compound  case  functional  mean length of the Al atom's bonds to the host (in the top atomic layer) [Å]  mean length of the Al atom's bonds to the host (in the second atomic layer) [Å]  mean length of the Al atom's bonds to the host (in the third atomic layer) [Å]  mean length of the Al atom's bonds to the host (in the fourth atomic layer) [Å]  mean length of the Al atom's bonds to the host (in the eighth atomic layer) [Å]  mean length of the Al atom's bonds to the host (in the top atomic layer, without that site's H) [Å]
(111) face of germanium capped with hydrogen atoms  neutral Al atom on Ge's site, periodic surface cell, 1.25 nm²  r2SCAN+rVV10  2.48  2.46  2.45  2.45  2.45  2.40